Compound & Symmetry & System & Method & Remark & Result & experiment \\
\hline
tetragonal TiPbO$_{3}$ & - & - & HSEsol & - & calculated widest DOS gap near the Fermi level E$_{F}$ 2.848 eV; calculated energy gap between occupied and unoccupied states 2.848 eV & - \\
BaHgO2 & R-3m & - & DFT (PBE) & - & calculated widest DOS gap near the Fermi level E$_{F}$ 2.501 eV; calculated energy gap between occupied and unoccupied states 2.501 eV & - \\
ordered AlTe₀.₂₅Se₀.₂₅S₀.₅ & P3m1 & Al-site Zn (site 3 of 4), 1 in 16 & DFT-LDA & - & calculated widest DOS gap near the Fermi level E$_{F}$ 0.732 eV; calculated energy gap between occupied and unoccupied states 0.000 eV & - \\
ScInAl2N4 & I-4 & Sn substituting for Sc, 1 in 4 & DFT (PBEsol) & - & calculated widest DOS gap near the Fermi level E$_{F}$ 2.045 eV; calculated energy gap between occupied and unoccupied states 0.000 eV & - \\
Hf$_{3}$Si$_{3}$N$_{8}$ & R3 & neutral vacancy on the nitrogen sublattice (next to 2 Si), calculated in a cell of 28 atoms & HSE06@PBE & doubtful & calculated widest DOS gap near the Fermi level E$_{F}$ 0.934 eV & - \\
SnMg$_{2}$SiN$_{4}$ & I$\bar{4}$ & neutral tin on the silicon site, calculated in a cell of 40 atoms & r2SCAN meta-GGA & - & calculated widest DOS gap near the Fermi level E$_{F}$ 2.397 eV; calculated energy gap between occupied and unoccupied states 2.397 eV & - \\
SnPtS4 & P3m1 & N substituting for S (site 2 of 4), 25% N & DFT (PBE) & doubtful & calculated widest DOS gap near the Fermi level E$_{F}$ 0.327 eV & - \\
ZnMgSr$_{4}$N$_{4}$ & Cmmm & neutral vacancy on the nitrogen sublattice (next to 1 Mg), calculated in a cell of 30 atoms & DFT-LDA & - & calculated widest DOS gap near the Fermi level E$_{F}$ 0.683 eV; calculated energy gap between occupied and unoccupied states 0.000 eV & - \\
HfO$_{2}$ & P4$_{2}$/nmc & silicon dopant on a hafnium site, 25% Si doping, +3% biaxial strain in the (001) plane & GW (G₀W₀@PBE) & - & calculated widest DOS gap near the Fermi level E$_{F}$ 5.446 eV; calculated energy gap between occupied and unoccupied states 5.446 eV & undoped HfO2 (amorphous): band gap 5.7 eV (electron energy loss spectroscopy) \\
ZnTlGaO4 & R3m & neutral Tl-on-Ga antisite, 28-atom cell & HSE06@PBE & - & calculated widest DOS gap near the Fermi level E$_{F}$ 1.632 eV; calculated energy gap between occupied and unoccupied states 1.632 eV & - \\
cryolite-type Na₃ScCl₆ & - & indium on the scandium site, 1 in 4 & r2SCANh & - & calculated widest DOS gap near the Fermi level E$_{F}$ 5.237 eV; calculated energy gap between occupied and unoccupied states 5.237 eV & - \\
GeSi$_{2}$N$_{4}$ & Pm & neutral silicon on the germanium site (site 2 of 2), calculated in a cell of 28 atoms & HSE06@PBE & - & calculated widest DOS gap near the Fermi level E$_{F}$ 4.995 eV; calculated energy gap between occupied and unoccupied states 4.995 eV & - \\